First-principles data

HSE06 predicts that hexagonal NaAcSbH (space group P-6m2, No. 187) (under uniaxial strain of -1% in the [0001] direction) has a calculated smallest direct gap of 1.091 eV, an energy relative to the unstrained cell of 0.648 meV/atom and a uniaxial stress, positive in tension of -0.878 GPa.
HSE03 gives rhombohedral ordered AlAs0.2Sb0.8 (space group R3m, No. 160) (-2.4% biaxial (0001) strain at constant perpendicular cell length) a calculated smallest direct gap of 1.059 eV.
PBEsol gives cubic BeZn3S4 (space group P-43m, No. 215) (under uniaxial strain of +0.8% in the [001] direction) a calculated smallest direct gap of 2.749 eV.
MS0 gives YIn2GaN4 (space group P3m1) a calculated smallest direct gap of 0.840 eV.